Within DFT-PBEsol, ZnSb2SeSCl2 (Cm) is found to have an electron effective mass of 0.29 m_e.
NbWMn2 (Fm-3m) was studied in DFT-PBEsol, where its DOS within ~0.2 eV of E_F equals 1.027 states/eV per atom and its average band velocity magnitude at E_F equals 2.747 10⁵ m/s.
Within PET-OMAD-S (machine-learned potential), CaTiIrAl (F-43m) is found to have an average volume per atom of 16.5 Å³/atom.
CaSnC2O6 (R-3) was studied in DFT-r2SCAN, where its theoretical smallest valence-to-conduction band gap at the same k-point equals 3.991 eV.